PBEsol run on Ca4Zn in I4/mmm finished: mean density of states in a window of roughly ±0.2 eV centred on EF = 1.032 states/eV per atom, shear modulus (VRH average) = 14.03 GPa, Young's modulus (Voigt–Reuss–Hill average) = 34.86 GPa, C11 = 46.23 GPa, C12 = 6.92 GPa, C13 = 15.63 GPa
r2SCAN run on BaMg₂PtSi in I4mm finished: volume per atom = 23.4 Å^3/atom
HSE06 run on Cd₄BeSe₂Te₃ in Imm2 finished: calculated E_gap = 1.49 eV
PBEsol run on SrAl₂C₂ in P3̄m1 finished: directionally averaged hole effective mass (harmonic mean) = 0.446 m_0, shear modulus (VRH average) = 105.3 GPa, Young's modulus (Voigt–Reuss–Hill average) = 245.1 GPa, C11 = 270.2 GPa, C12 = 51.37 GPa